Computed values

With PBEsol, we obtain for the (100) surface of InSeO3F (No. 2) (d_slab = 8.2 Å) a calculated lowest direct band-gap energy E_dir of 3.339 eV. Calculations on the (100) surface of TaMg2N3 (No. 36) (d_slab = 15.2 Å) with rev-vdW-DF2 yield a calculated lowest direct band-gap energy E_dir of 2.950 eV. With PBEsol, we obtain for the (100) surface of CuYS2 (No. 62) (d_slab = 6.6 Å) a calculated lowest direct band-gap energy E_dir of 2.035 eV. Calculations on the (11-20) surface of InGa3N2As2 (R3m) (5.4 Å film) with LDA yield a calculated lowest direct band-gap energy E_dir of 0.581 eV. With HSE06, we obtain for Cs2TeO2F4 (No. 12) a calculated lowest direct band-gap energy E_dir of 5.235 eV. Calculations on a sheet of InGa5Te4S2 (Cm) (1 layer) with rVV10 yield a calculated lowest direct band-gap energy E_dir of 1.339 eV. With HSE06, we obtain for the (11-20) surface of InKSbH (No. 160) (d_slab = 9.1 Å) a calculated lowest direct band-gap energy E_dir of 1.783 eV. Calculations on the (001) surface of ZnCaAs (No. 12) (d_slab = 12.7 Å) with HISS yield a calculated lowest direct band-gap energy E_dir of 1.622 eV.